Calculations on the reaction Ru(cyclo[CH2CHCHCHCHCH])(PhEt)* → Ru(PhEt)* + cyclo[CH2CHCHCHCHCH]* on Ru(10-15) (PhEt: ethylbenzene) with rev-vdW-DF2 (remark: this method missed its lab check; an adsorbate's ring lies on the surface, and has nearly left its metal) yield a barrier height from the adsorbed reactant to the transition state of 0.26 eV.
Calculations on *HCO → *CO + *H over Ir(100) with RPBE//rev-vdW-DF2 (remark: the saddle is mainly another motion than the bond's breaking) yield a barrier height from the adsorbed reactant to the transition state of 0.41 eV.
With RPBE//rev-vdW-DF2, we obtain for the elementary step CH3OH* → CH3O* + H* on Cl-covered Mo(321) with 7.2 preadsorbed Cl atoms per nm² (1.11 nm² cell) a barrier height from the adsorbed reactant to the transition state of 0.43 eV, a reverse activation barrier from the separately adsorbed products of 1.32 eV and a transition-state destabilization relative to the clean surface, both energies referenced to the gas (positive = less stable) of 0.34 eV.